| crystal | space group | case | method | remark | net spin moment [μB/atom] |
|---|---|---|---|---|---|
| rhombohedral SmTlS2 | R-3m | (11-20) surface, thickness t = 6.1 Å | DFT (PBEsol) | - | 1.32 |
| tetragonal Hf3TaMn4 | P4/mmm | (110) surface, thickness t = 8.7 Å | r2SCAN meta-GGA | - | 0.86 |
| rhombohedral NiGaF6 | R-3 | (10-10) surface, thickness t = 7.1 Å | HSE06 hybrid DFT | - | 0.23 |
| monoclinic Zr2VSe6 | C2/m | - | vdW-DF2 | - | 0.12 |
| tetragonal TiAg8 | I4/mmm | - | HSE06 hybrid DFT | doubtful: the run may have ended in a false, metastable or unconverged electronic or spin state | 0.23 |
| tetragonal FePt4Pd | P4/mmm | - | vdW-DF2 | - | 0.61 |
| orthorhombic Li2MnBr2Cl2 | Pmm2 | - | SCAN | - | 0.71 |
| cubic USb | Pm-3m | (110) surface, thickness t = 15.6 Å | r2SCAN meta-GGA | - | 1.54 |
| monoclinic KFeAgF6 | C2 | (100) surface, thickness t = 8.8 Å | HSE12 | - | 0.44 |
| hexagonal TaCo3 | P63/mmc | (0001) surface, thickness t = 8.2 Å | HSEsol | - | 0.60 |
| HfFeRhAl | - | slab cut parallel to the (110) plane, approx. thickness 9 Å, Ga instead of the outermost Al | HSE06 hybrid DFT | - | 0.28 |
| hexagonal Co2AgAl | P-6m2 | (11-20) surface, thickness t = 4.0 Å | r2SCAN+rVV10 | - | 0.90 |
| tetragonal TiCo3 | I4/mmm | (100) surface, thickness t = 5.3 Å | DFT (PBEsol) | - | 0.70 |
| tetragonal CaMnFeGe2 | I-4m2 | - | DFT (PBEsol) | - | 0.69 |
| orthorhombic CoCrO4 | Cmcm | (110) surface, thickness t = 8.9 Å | r2SCAN meta-GGA | - | 0.67 |
| La6GaSn2 | - | slab cut parallel to the (10-10) plane, thickness ≈ 7 Å, indices referred to the ordered cell, Ce substituted for the outermost La | PBEsol+SOC | - | 0.42 |
| tetragonal ordered USi0.5Ge0.5O4 | I-4 | - | PBEsol+U | - | 0.33 |
| LuMn2Ge2 | I4/mmm | (100) surface, 5.8 Å film | HSE06 hybrid DFT | - | 1.38 |
| Ti5Mn4Fe | P4/mmm | - | BEEF-vdW | - | 0.28 |
| Rh2Ni3 | R-3m | (10-11) surface, 4.5 Å film | HSE06 hybrid DFT | doubtful | 1.06 |
| AlB2-type CrB2 | P6/mmm | (10-11) surface, thickness t = 3.9 Å | r2SCAN meta-GGA | - | 0.33 |
| Fe2NiAs | I4/mmm | (100) surface, 5.2 Å film | DFT (PBEsol) | - | 1.35 |
| tetragonal Hf2FeCu | P4/mmm | - | HSE06 hybrid DFT | - | 0.14 |
| monoclinic VPt3S2Se6 | Pm | 2D sheet, 1-layer | r2SCAN+D3(BJ) | - | 0.08 |
| tetragonal Fe4Co3Pd | I41/amd | (110) surface, thickness t = 10.2 Å | r2SCAN meta-GGA | - | 2.27 |
| cubic ScHfIrCo | F-43m | - | DFT-LDA | - | 0.14 |
| orthorhombic NiMoO4 | Cmcm | (110) surface, thickness t = 9.4 Å | r2SCAN meta-GGA | - | 0.33 |
| tetragonal FeIr2Rh | I-4m2 | (100) surface, thickness t = 7.5 Å | BEEF-vdW | - | 0.89 |
| Cu2SnSiF12 | P-1 | - | TM | - | 0.12 |
| hexagonal Fe3As | P63/mmc | (10-10) surface, thickness t = 4.3 Å | HSE06 hybrid DFT | - | 2.10 |
| tetragonal Pd2Ni | I4/mmm | (100) surface, thickness t = 6.8 Å | DFT (PBEsol) | - | 0.54 |
| L21 TiCo2Al | - | (110) surface, thickness t = 4.1 Å | DFT-LDA | - | 0.00 |